First-principles data

We ran DFT-HSE06 on two-layer pseudowollastonite (monocalcium silicate) (C2/c, No. 15) and found that its static dielectric constant is 9.6. In the lab, CaSiO3 (C2/c) shows a static permittivity of 6.82 (α, ceramic, microwave frequency).

We ran r²SCAN+rVV10 on ordered K₀.₅Na₀.₅AlS₂ (I4̄, No. 82) and found that its static dielectric constant is 7.9.

We ran DFT-r2SCAN on Al₂Sc₃C₂O₂N (R3̄m, No. 166) and found that its static dielectric constant is 25.1.

When ZrRhSb (F-43m) is calculated with r²SCAN+rVV10, the static dielectric constant is 21.4.

We ran DFT-r2SCAN on alpha-anhydrous cadmium sulfate (Pmn2₁, No. 31) and found that its static dielectric constant is 8.4.

When ZnRb₂Te₃ (C2/m, No. 12) is calculated with r²SCAN+rVV10, the static dielectric constant is 8.6.

We ran PBEsol+U on ULiSiO₅ (Cc, No. 9) and found that its static dielectric constant is 9.6.

When LiSbPoO₆ (P312, No. 149) is calculated with DFT-r2SCAN, the static dielectric constant is 15.0.